[AM05] Cu₃NiCo(112̄0) surface (space group No. 160), t_film = 6.2 Å: net moment = 0.41 μB/atom
[optB86b-vdW] PdVTe₄ (space group No. 8), 2D sheet, 2 monolayers: net moment = 0.13 μB/atom